Simulation summary

NaCuTiS3 (space group Pnma); r2SCAN with independent particles and HSE06's gap; photovoltaic efficiency limit for an absorber thickness of 50 nm 12.9 %
Sr3InAs3 (space group Cm); DFT-r2SCAN; density ρ 4.77 g/cm^3; E_coh 3.48 eV atom⁻¹; total DOS at the Fermi energy 0.017 per eV per atom
SrGeSeS (space group Cmc21); r2SCAN+rVV10; maximum Brillouin figure of merit n⁷p²/(ρv) 26411 10⁻⁹ m² s/kg; pressure coefficient of the mean refractive index 73.53 10⁻³ per GPa; max. stress optical coefficient (SOC) 105.7 per TPa; maximum acousto-optic figure of merit M_2 for longitudinal waves 528.91 10⁻¹⁵ s³/kg
KBe4As3 (space group P4/mmm); DFT-r2SCAN; net magnetization 0.00 Bohr magnetons per atom
GeSi (space group Pmma); DFT-r2SCAN; density ρ 3.91 g/cm^3; formation energy with respect to competing phases 10 meV atom⁻¹; E_coh 4.26 eV atom⁻¹
Hf2Pb (space group I4/mmm); DFT-PBEsol; spin polarization of the current (negative for minority spin) 0.0 %; ħω_p,max − ħω_p,min 1.06 eV
magnesium wolframate (MgWO4) (space group C2/m), gap: G0W0; the Bethe-Salpeter equation (on r2SCAN's bands); BSE binding energy of the lowest singlet exciton 2.240 eV; energy of the first bright exciton relative to the lowest singlet exciton 555 meV; splitting between the lowest singlet and the first non-dark singlet 184 meV; total oscillator strength of the lowest bright exciton 0.19 per nm³; oscillator strength of the first bright exciton along its strongest polarization direction 0.6 per nm³; energy of the lowest singlet exciton relative to the lowest triplet 572.2 meV
SiOS (space group I212121); DFT-r2SCAN; formation energy per atom -1.78 eV atom⁻¹
Ba2HfS4 (space group I4/mmm), gap: HSE06, wavelength: 589, thickness: 500; r2SCAN with spin-orbit coupling, by independent particles and with the shift to HSE06's gap, at long wavelengths; independent-particle refractive index with SOC in the long-wavelength limit 2.46; static birefringence Δn (IPA, with SOC) 0.031
Ag4PbSI4 (space group P63mc); DFT-r2SCAN; formation energy per atom -0.36 eV atom⁻¹
Ca2PbSnSe4 (space group Cmmm); r2SCAN+rVV10; formation energy per atom -1.44 eV atom⁻¹
MgBCH (space group Pmn21); DFT-r2SCAN; density ρ 2.12 g/cm^3; formation energy with respect to competing phases 16 meV atom⁻¹; E_coh 4.69 eV atom⁻¹
Tl2Sr2O3 (space group I213); DFT-r2SCAN; mean atomic volume 18.6 Å³ per atom
AgTcO2F4 (space group P-421m), gap: HSE06, wavelength: 589, thickness: 500; r2SCAN with independent particles and HSE06's gap, where absorption reaches 1 per μm (remark: by direct transitions alone, 0.42 eV above the indirect gap); optical absorption edge taken at α = 1 μm⁻¹ 2.37 eV
ilmenite-type TiSnO3; r2SCAN with independent particles and r2SCAN's gap, at long wavelengths; long-wavelength birefringence in the independent-particle approximation 0.124; independent-particle refractive index in the long-wavelength limit 2.35
SrYPd4Ga2 (space group P-6m2); DFT-PBEsol; mean atomic volume 19.5 Å³ per atom